DFT results

When an ordered alloy with Ga on 1 of 2 Al sites in AlN [P63mc] (wurtzite structure, neutral AlGaN2 cell of symmetry P3m1, Ga fills whole (0001) planes, in shear on (10-10) along [-12-10], other stresses relaxed) is calculated with r²SCAN, the strain normal to the plane (at 1.4% shear strain) is 0.0 %, the strain normal to the plane (at 3.5% shear strain) is 0.1 %, the strain normal to the plane (at 7% shear strain) is 0.4 %, the strain normal to the plane (at 10.5% shear strain) is 0.9 %, the strain normal to the plane (at 14% shear strain) is 1.4 % and the strain normal to the plane (at 17.5% shear strain) is 2.0 %.
When formation of the CH2C⁺ fragment ion via e⁻ + CH2=CF → CH2C⁺ + F + 2e⁻ in the gas phase (parent molecule: 1-fluorovinyl radical) is calculated with r2SCAN-D4//ωB97X-D3(BJ) (remark: not checked against measurements), the thermochemical threshold energy at 0 K is 15.41 eV.